Computed values

formula	symmetry	case	functional	result
tetragonal CuZrWO$_6$	P4$_2$nm	under biaxial strain of -1% in the (110) plane	PBEsol	cell length a 4.762 Å; c lattice constant 9.017 Å; calculated density 7.060 g cm⁻³; mean distance to the closest neighbouring atom 1.942 Å; shortest O–X distance (X in the first shell) 1.882 Å; longest O bond length in the first coordination shell 2.116 Å
orthorhombic ordered Ge$_{0.5}$Si$_{0.5}$O$_2$	Fmmm	at a pressure of 4 GPa	rigid-ion Morse (force field)	mean atomic volume 18.9 A^3/atom
orthorhombic FeNiB	Fmmm	under biaxial strain of -2% in the (010) plane	WC	net magnetization 0.58 μB per atom
trigonal Ca$_2$AsCl	P3m1	under biaxial strain of -1.5% in the (0001) plane	PBEsol	ε$_⊥$ (normal to the (0001) plane) 1.032 %
tetragonal PbHg$_3$SeTe$_3$	P4/mmm	at a pressure of 6 GPa	PBEsol	density of states N(E) averaged over approximately E$_F$ ± 0.2 eV 0.404 states/eV per atom
trigonal Sn$_2$PtS$_6$	P$\bar{3}$m1	-	LDA	heat of formation -0.53 eV atom⁻¹
monoclinic Se$_3$Cl$_2$	P2$_1$/c	ε_[100] = +2.4%, uniaxial	LDA	calculated band gap 1.54 eV
MnRh	Pm-3m	-	optB88-vdW	bulk modulus 187 GPa